Calculated properties

Within r²SCAN with semicore states, an O atom (bonded to 3 In and 1 Zn at 1.98 to 2.30 Å) in amorphous In-Ga-Zn oxide (In:Ga:Zn = 3:2:1) (defect-free, quenched sample 8) (remark: such values missed their lab check; a learned potential made the glass) is found to have a quadrupole coupling C_Q of ¹⁷O of -1.09 MHz.
Within DFT-r2SCAN, an O atom (bonded to 2 In and 2 Zn; 3.29 Å from the defect) at an O vacancy holding one H (charge +1; as H on metal; the missing O was bonded to 2 In and 2 Zn; nearest metals Zn at 1.9 Å, In at 2.1 Å, In at 2.2 Å, Zn at 2.7 Å and Zn at 3.4 Å) in indium zinc oxide (amorphous, 1 In per 2 Zn) (remark: such values missed their lab check; a learned potential made the glass; includes a lasting rearrangement of the glass) is found to have a quadrupole coupling C_Q of ¹⁷O of 2.28 MHz and a field-gradient asymmetry η of 0.69.